hydrogenated amorphous silicon carbide (a-SiC:H, 42 at.% H, Si₄₀C₄₄H₆₀ cell), reaction Si-H + H2 → Si-H + H2 of one molecule with one Si-H bond, at one 1.5 Å Si–H bond selected for a low product energy, attacked Si coordinated by 1 H and 3 C, leaving H by 1 Si by r2SCAN+rVV10 (remark: the glass is a bond-switching model; other bonds change too) => zero-point correction to the transition-state energy (relative to the free gas and the empty glass) 0.09 eV
non-crystalline Nb₂O₅, reaction Nb-O + H2O → Nb-OH + H-O of one molecule with one Nb-O bond, single reaction site chosen for low E_TS and low E_product, 1.86 Å bond, first shell of attacked Nb: 5 O, of leaving O: 2 Nb, θ(Nb–O–Nb) = 110° by r2SCAN+rVV10 (remark: a learned potential made the glass; other bonds change too; the attacked bond doesn't fully break; counted from a lower form of the glass) => zero-point correction to the transition-state energy (relative to the free gas and the empty glass) -0.02 eV, zero-point correction to the reaction energy (from the free gas and the empty glass) 0.10 eV
non-crystalline Y₂Si₂O₇, reaction Y-O + H2O → Y-OH + H-O of one molecule with one Y-O bond, at one representative 2.31 Å Y–O bond, attacked Y coordinated by 7 O, leaving O by 1 Si and 2 Y at 87° and 127° to that bond by r2SCAN+rVV10 (remark: a learned potential made the glass; other bonds change too; the highest of 2 saddles; the H passes by way of another atom; rough, as the saddle's unstable mode wasn't resolved; the attacked bond doesn't fully break) => zero-point correction to the transition-state energy (relative to the free gas and the empty glass) 0.09 eV
amorphous organosilicate dielectric (SiCOH) averaging 0.67 methyl groups per silicon atom (simulated as Si₂₇C₁₈O₄₅H₅₄), reaction Si-CH3 + H2 → Si-H + CH4 of one molecule with one Si-CH3 bond, 1.83 Å bond selected for a low-energy activated complex, first shell of 3 O and 1 C for the attacked Si, 3 H and 1 Si for the leaving C, Si–C–neighbor angles 110°, 111°, 113° by r2SCAN+rVV10 (remark: the glass is a bond-switching model; other bonds change too) => zero-point correction to the transition-state energy (relative to the free gas and the empty glass) 0.13 eV
non-crystalline SiCN hydrogenated to 39 at.% H (cell formula Si₃₆N₂₂C₂₈H₅₄), reaction Si-H + CH3OH → Si-OCH3 + H2 of one molecule with one Si-H bond, local environment of one 1.49 Å bond selected for an energetically low transition state: target Si linked to 1 H, 2 N and 1 C, outgoing H to 1 Si by r2SCAN+rVV10 (remark: the glass is a bond-switching model; other bonds change too) => zero-point correction to the transition-state energy (relative to the free gas and the empty glass) -0.09 eV
non-crystalline LaAlO₃, reaction La-O + NH3 → La-NH2 + H-O of one molecule with one La-O bond, at a representative 2.59 Å La–O bond, with the attacked La coordinated by 7 O, and the leaving O by 1 Al and 3 La at 92°, 99° and 102° to that bond by r2SCAN+rVV10 (remark: a learned potential made the glass; other bonds change too; a higher saddle may lie on the way) => zero-point correction to the transition-state energy (relative to the free gas and the empty glass) 0.02 eV
non-crystalline Al₂O₃, reaction Al-O + H2 → Al-H + H-O of one molecule with one Al-O bond, scission of a representative 1.79 Å bond, with 5 O around the attacked aluminum and 3 Al around the leaving oxygen, whose other bonds lie 121° and 129° from it by r2SCAN+rVV10 (remark: a learned potential made the glass; rough, as the saddle's unstable mode wasn't resolved; the attacked bond doesn't fully break; a higher saddle may lie on the way) => zero-point correction to the transition-state energy (relative to the free gas and the empty glass) 0.24 eV
α-cristobalite SiO2(101) with 4.9 single silanols per nm², reaction O-SiMe2(NMe2)* + O3 → O-SiMe(NMe2)(CH2-OOOH)* (oxidant's insertion; following O-H* + SiMe2(NMe2)2 → O-SiMe2(NMe2)* + HNMe2; the grafted Si is bonded to one O of the surface), 1.63 nm² cell by r2SCAN+rVV10 => zero-point correction to the transition-state energy (relative to the separated reactants) -0.14 eV, zero-point correction to the reaction energy (from the separated reactants to the product) 0.13 eV
amorphous Al2SiO5, reaction Si-O + HF → Si-F + H-O of one molecule with one Si-O bond, at one 1.63 Å bond picked as typical, with the attacked Si bonded to 4 O, and the leaving O to 2 Si at an angle of 170° to the bond by r2SCAN+rVV10 (remark: a learned potential made the glass; other bonds change too; the highest of 2 saddles; rough, as the saddle's unstable mode wasn't resolved) => zero-point correction to the transition-state energy (relative to the free gas and the empty glass) 0.09 eV
Si₃₀C₁₀O₅₅H₃₀ supercell representing OSG (SiCOH) with 1 terminal methyl per 3 Si, reaction Si-CH3 + H2 → Si-H + CH4 of one molecule with one Si-CH3 bond, 1.84 Å bond selected for a low-energy activated complex, first shell of 3 O and 1 C for the attacked Si, 3 H and 1 Si for the leaving C, Si–C–neighbor angles 109°, 110°, 115° by r2SCAN+rVV10 (remark: the glass is a bond-switching model; other bonds change too) => zero-point correction to the transition-state energy (relative to the free gas and the empty glass) 0.14 eV
non-crystalline La₂Si₂O₇, reaction La-O + H2O → La-OH + H-O of one molecule with one La-O bond, single 2.16 Å bond picked for low TS energy, attacked La 6-fold coordinated by O, leaving O 3-fold coordinated by La with its other bonds at 127° and 138° to this one by r2SCAN+rVV10 (remark: a learned potential made the glass; the attacked bond doesn't fully break; a higher saddle may lie on the way) => zero-point correction to the transition-state energy (relative to the free gas and the empty glass) -0.01 eV
non-crystalline Al₃O₃N, reaction Al-N + H2O → Al-OH + H-N of one molecule with one Al-N bond, one typical bond, r(Al–N) = 1.78 Å, CN(attacked Al) = 2 O + 2 N, CN(leaving N) = 4 Al, θ at N = 94°, 110°, 116° relative to the bond by r2SCAN+rVV10 (remark: a learned potential made the glass; other bonds change too; rough, as the saddle's unstable mode wasn't resolved; the attacked bond doesn't fully break; a higher saddle may lie on the way) => zero-point correction to the transition-state energy (relative to the free gas and the empty glass) 0.13 eV
amorphous Si2N2O, reaction Si-N + H2O → Si-OH + H-N of one molecule with one Si-N bond, at one 1.88 Å bond picked for a low transition state, with the attacked Si bonded to 4 N, and the leaving N to 3 Si at angles of 89° and 156° to the bond by r2SCAN+rVV10 (remark: a learned potential made the glass; other bonds change too; rough, as the saddle's unstable mode wasn't resolved) => zero-point correction to the transition-state energy (relative to the free gas and the empty glass) 0.09 eV
PSG with a cation fraction P/(P + Si) of 1/9 (model Si₃₂P₄O₇₄), reaction P-O + NH3 → P-NH2 + H-O of one molecule with one P-O bond, attack at P 4-fold coordinated by O, leaving O linked to 1 P and 1 Si with a 147° bond angle, one 1.58 Å bond chosen for low product energy by r2SCAN+rVV10 (remark: the glass is a bond-switching model; the highest of 2 saddles; the H passes by way of another atom; a higher saddle may lie on the way) => zero-point correction to the transition-state energy (relative to the free gas and the empty glass) 0.01 eV
non-crystalline SiCN hydrogenated to 21 at.% H (cell formula Si₄₆N₃₂C₂₆H₂₈), reaction Si-N + H2O → Si-OH + H-N of one molecule with one Si-N bond, attack at Si bearing 3 N and 1 C, one 1.81 Å bond chosen as representative, leaving N attached to 3 Si with its other bonds 113° and 121° from it by r2SCAN+rVV10 (remark: the glass is a bond-switching model; other bonds change too; this glass's gap and easiest reactions may be those of defects; the highest of 2 saddles; rough, as the saddle's unstable mode wasn't resolved) => zero-point correction to the transition-state energy (relative to the free gas and the empty glass) 0.11 eV
amorphous hydrogenated silicon nitride (SiN:H) with 20 atomic percent hydrogen (simulation cell Si₄₄N₆₂H₂₆), reaction Si-H + H2S → Si-SH + H2 of one molecule with one Si-H bond, one representative 1.47 Å bond, attacked Si coordinated by 1 H and 3 N, leaving H by 1 Si by r2SCAN+rVV10 (remark: the glass is a bond-switching model; other bonds change too; leaves out any barrier to the bond's final parting) => zero-point correction to the transition-state energy (relative to the free gas and the empty glass) 0.03 eV
bare monoclinic ZrO2(-111), etch step PF3(g) → F (on 1 Zr) + PF2 (on 1 O and 2 Zr) (PF3 breaking its P-F bond), 1.33 nm² cell by r2SCAN+rVV10 (remark: the saddle covers only a later part of the step) => zero-point correction to the transition-state energy (relative to the separated reactants) 0.02 eV
non-crystalline Hf₂Si₂O₅N₂, reaction Si-N + HF → Si-F + H-N of one molecule with one Si-N bond, for one typical Si–N bond of length 1.7 Å, Si bound to 2 O and 2 N, departing N bound to 3 Si, Si–N–Si angles of 122° and 123° to this bond by r2SCAN+rVV10 (remark: a learned potential made the glass; the attacked bond doesn't fully break; a higher saddle may lie on the way) => zero-point correction to the transition-state energy (relative to the free gas and the empty glass) 0.03 eV
amorphous Zn2SiO4, reaction Zn-O + H2O → Zn-OH + H-O of one molecule with one Zn-O bond, at one 1.9 Å bond picked as typical, with the attacked Zn bonded to 4 O, and the leaving O to 1 Si and 2 Zn at angles of 113° and 119° to the bond by r2SCAN+rVV10 (remark: a learned potential made the glass; other bonds change too; rough, as the saddle's unstable mode wasn't resolved; the attacked bond doesn't fully break; includes a lasting rearrangement of the glass; a higher saddle may lie on the way) => zero-point correction to the transition-state energy (relative to the free gas and the empty glass) 0.10 eV
Cu2O(100) with 5.6 bridging OH per nm² (a model of copper's native oxide), reaction OH* + aniline → NHPh* + H2O, 1.43 nm² cell by r2SCAN+rVV10 => zero-point correction to the transition-state energy (relative to the separated reactants) -0.08 eV
a-SiO_x with x = 1.5 (simulation cell: Si₄₄O₆₆), reaction Si-Si + H2O → Si-OH + H-Si of one molecule with one Si-Si bond, for a typical Si–Si bond of 2.31 Å, with 1 O and 3 Si neighbors on the attacked atom and 3 O and 1 Si on the leaving atom, whose other bonds make angles of 105°, 111° and 116° with this bond by r2SCAN+rVV10 (remark: the glass is a bond-switching model; other bonds change too) => zero-point correction to the transition-state energy (relative to the free gas and the empty glass) -0.05 eV
amorphous SiO2 with one OH group to six Si (modelled as Si36O75H6), reaction Si-OH + NH3 → Si-NH2 + H2O of one molecule with one Si-OH bond, at one 1.61 Å bond picked for a low transition state, with the attacked Si bonded to 4 O, and the leaving O to 1 H and 1 Si at an angle of 125° to the bond by r2SCAN+rVV10 (remark: the glass is a bond-switching model; rough, as the saddle's unstable mode wasn't resolved) => zero-point correction to the transition-state energy (relative to the free gas and the empty glass) 0.14 eV
clean Si(111)-2×2 with adatoms, reaction NH3(g) → NH2* + H* (dissociative adsorption; NH2 goes to the Si adatom and H to the Si rest atom) at an adatom and the nearest rest atom (bare Si and bare Si), 1.54 nm² supercell by r2SCAN+rVV10 => zero-point correction to the transition-state energy (relative to the separated reactants) -0.04 eV, zero-point correction to the reaction energy (from the separated reactants to the product) -0.01 eV
non-crystalline Ta₂O₅, reaction Ta-O + NH3 → Ta-NH2 + H-O of one molecule with one Ta-O bond, representative scissile bond of 2.02 Å, attacked Ta center 6-fold coordinated by O, departing O 2-fold by Ta with a bond angle of 167° by r2SCAN+rVV10 (remark: a learned potential made the glass; other bonds change too; rough, as the saddle's unstable mode wasn't resolved; the attacked bond doesn't fully break; a higher saddle may lie on the way) => zero-point correction to the transition-state energy (relative to the free gas and the empty glass) 0.06 eV
bare Cu(111), reaction C4H4N* + H2 → pyrrole + H* at a full inhibitor layer of pyrrole (bound by pyrrole → C4H4N* + ½ H2; 4.0 per nm²), 1.48 nm² cell by r2SCAN+rVV10 => zero-point correction to the transition-state energy (relative to the separated reactants) 0.07 eV
a-Si:H with 10 at.% H (H₁₂Si₁₀₈ model), reaction Si-Si + HF → Si-F + H-Si of one molecule with one Si-Si bond, at one representative 2.37 Å bond, attacked Si coordinated to 4 Si, leaving Si coordinated to 4 Si at 90°, 96° and 116° to that bond by r2SCAN+rVV10 (remark: a learned potential made the glass; some cells of the glass have a lower form; the highest of 2 saddles) => zero-point correction to the transition-state energy (relative to the free gas and the empty glass) -0.10 eV
BPSG with an atomic ratio B:P:Si = 3:2:14 (modeled as Si₂₈B₆P₄O₇₅), reaction P-O + NH3 → P-NH2 + H-O of one molecule with one P-O bond, at a 1.58 Å scissile bond chosen as representative, where the attacked phosphorus has 4 O ligands and the leaving oxygen binds 1 B and 1 P at 140° to the bond by r2SCAN+rVV10 (remark: the glass is a bond-switching model; other bonds change too; rough, as the saddle's unstable mode wasn't resolved) => zero-point correction to the transition-state energy (relative to the free gas and the empty glass) 0.13 eV
non-crystalline GeS₂, reaction Ge-S + HF → Ge-F + H-S of one molecule with one Ge-S bond, for cleavage of one 2.35 Å bond selected for a low transition-state energy, where the attacked Ge has 2 S neighbors and the departing S has 2 Ge neighbors, with an Ge–S–Ge angle of 83° by r2SCAN+rVV10 (remark: a learned potential made the glass; the attacked bond doesn't fully break) => zero-point correction to the transition-state energy (relative to the free gas and the empty glass) -0.05 eV, zero-point correction to the reaction energy (from the free gas and the empty glass) 0.02 eV
non-crystalline As₂Se₃, reaction As-As + H2O → As-OH + H-As of one molecule with one As-As bond, at one 2.52 Å bond picked for a low transition state, with the attacked As bonded to 2 Se and 1 As, and the leaving As to 2 Se and 1 As at angles of 86° and 96° to the bond by r2SCAN+rVV10 (remark: a learned potential made the glass; other bonds change too; the highest of 2 saddles; includes a lasting rearrangement of the glass) => zero-point correction to the transition-state energy (relative to the free gas and the empty glass) -0.06 eV
non-crystalline Si₃N₄, reaction Si-N + H2S → Si-SH + H-N of one molecule with one Si-N bond, single 1.82 Å bond picked for low TS energy, attacked Si 4-fold coordinated by N, leaving N 3-fold coordinated by Si with its other bonds at 90° and 134° to this one by r2SCAN+rVV10 (remark: a learned potential made the glass; other bonds change too; the highest of 2 saddles) => zero-point correction to the transition-state energy (relative to the free gas and the empty glass) 0.08 eV
amorphous HfO₂ with 6.7 OH/nm², reaction O-H* + AlCl3 → O-AlCl2* + HCl (first ligand exchange), 1.19 nm² surface cell by r2SCAN+rVV10 (remark: one patch of a glass that a learned potential made) => zero-point correction to the transition-state energy (relative to the separated reactants) -0.03 eV, zero-point correction to the reaction energy (from the separated reactants to the separated products) -0.11 eV